DFT results

According to HSE06 on r2SCAN geometries, an O atom (bonded to 4 Zn; to 5 Zn without the defect; 2.78 Å from the defect) at interstitial H (charge -1; as a hydroxyl; nearest metals Ga at 2.4 Å, Zn at 2.5 Å, Ga at 2.7 Å, In at 2.9 Å and Zn at 3.0 Å) in amorphous InGaZnO4 of low density (5.53 g/cm³) (remark: such values missed their lab check; a learned potential made the glass; metals trap two of the electrons, and in HSE06 such forms are almost never as stable as charge +1; includes a lasting rearrangement of the glass) has a NQCC C_Q for ¹⁷O of -2.82 MHz.